Computed values

1. (100)-oriented tetragonal KHI2 surface (I4/mcm), 7.9 Å thin film: r2SCAN theoretical lowest direct band-gap energy E_dir 4.791 eV
2. (10-11)-oriented 4H-silver surface (P63/mmc), 4.2 Å thin film: HSE06 density of electronic states g(E) within roughly 0.2 eV on either side of the Fermi level 0.260 states/eV per atom
3. (001)-oriented orthorhombic Na2AgCl3 surface (Immm), 11.7 Å thin film: PBEsol VBM depth below vacuum 4.9 eV
4. orthorhombic CoSeBr (Pmmn), two-dimensional structure, 1L nanosheet: TASK density of electronic states g(E) within roughly 0.2 eV on either side of the Fermi level 0.225 states/eV per atom, maximum spin magnetic moment on a single atom 0.190 μ_B
5. (010)-oriented monoclinic Ca3Mg2Ga4 surface (C2/m), 9.0 Å thin film: LDA (remark: doubtful: it includes the strain energy of another functional's geometry) surface energy γ 1.0 J/m^2
6. monoclinic Cd9Hg6Te2Se13 (Cm), pair in the close arrangement: MS0 (remark: doubtful: it includes the strain energy of another functional's geometry) energy of the pair relative to the two isolated defects -0.107 eV
7. monoclinic BaAg2SnS2Se2 (C2): M06-2X theoretical bandgap energy 3.8 eV
8. AsP3 (R3m), neutral As vacancy, 64-atom cell, As-rich: optB86b-vdW (remark: doubtful: it includes the strain energy of another functional's geometry) ΔE_f 1.9 eV
9. hexagonal Ti2MoAlC2 (P63mc): N12 density of electronic states g(E) within roughly 0.4 eV on either side of the Fermi level 0.368 states/eV per atom
10. monoclinic Ge2CSn3Si2 (Cm): r2SCAN volume per atom 23 Å3/atom
11. (010)-oriented orthorhombic PbTe2 surface (Pnnm), 11.8 Å thin film: r2SCAN VBM depth below vacuum 4.4 eV
12. trigonal CdHgS2 (P3m1), S-site Bi (next to 4 Cd), 1-in-16 replacement: HSEsol (remark: doubtful: the moment doesn't fit the electron count, so bands are partly filled on this k-mesh) theoretical highest occupied to lowest unoccupied eigenvalue gap 0.000 eV, net spin magnetisation per cell 1.5 μ_B, maximum spin magnetic moment on a single atom 0.420 μ_B